Calculated properties

Q: What does r²SCAN give for Au6 Ca1 Sb2 (space group C2/m)?
A: The formation energy is -0.23 eV per atom.

Q: What does r²SCAN give for Co2 In1 Ti1 (space group P4/mmm)?
A: The formation energy is -0.23 eV per atom.

Task: estimate the r²SCAN result for aluminate sodalite Ca4Al6O12Te.
Answer: formation energy -3.21 eV per atom

Q: What does r²SCAN give for Nb6CoAl (space group Pm-3)?
A: The formation energy is -0.12 eV per atom.

Task: estimate the r²SCAN result for Ti1 W3 (space group Fm-3m).
Answer: formation energy -0.04 eV per atom

Task: estimate the r2SCAN+rVV10 result for As1 Sb1 Sn1 Sr2 (space group P21/m).
Answer: formation energy -0.95 eV per atom

Q: What does r²SCAN give for La2 P1 Pd3 (space group Fmmm)?
A: The formation energy is -1.07 eV per atom.

Task: estimate the r²SCAN result for Fr2 Nb1 O12 Te3 (space group R-3m).
Answer: formation energy -1.65 eV per atom

Task: estimate the r²SCAN result for Ag2 Mn3 O8 Se2 Sr4 (space group I4/mmm).
Answer: formation energy -2.19 eV per atom

Task: estimate the r²SCAN result for La2Rh5B4 (space group Fmmm).
Answer: formation energy -0.76 eV per atom

Q: What does r2SCAN+U give for Br5 Li1 U1 (space group C2/c)?
A: The formation energy is -1.62 eV per atom.

Q: What does r²SCAN give for C1 Ru2 Si1 Y1 (space group Cmcm)?
A: The formation energy is -0.70 eV per atom.

Q: What does r2SCAN+rVV10 give for Co1 Gd4 I5 (space group P-1)?
A: The formation energy is -1.21 eV per atom.

Q: What does r²SCAN give for In1 Ta1 Zn2 (space group P4/mmm)?
A: The formation energy is 0.00 eV per atom.

Task: estimate the r²SCAN result for SrCaSi4 (space group P-3m1).
Answer: formation energy -0.41 eV per atom

Q: What does r2SCAN+rVV10 give for Al1 Ba1 Bi2 Li1 (space group I-4m2)?
A: The formation energy is -0.68 eV per atom.